First-principles data

crystal; case; functional; remark; Bader charge of Zr (ground state) [e]; Bader charge of Zr (with the core hole, counting its charge) [e]
bare monoclinic ZrO2(-111); "surface Zr atom (bonded to 6 O, and to O of the adsorbate; 1.4 Å below the adsorbate-free surface's top heavy atom) beside intact adsorbed MoO2Cl2, coverage 0.75 per nm²"; r2SCAN on r2SCAN+rVV10 geometries; at best metastable, as a reacted form is lower; 2.65; 2.70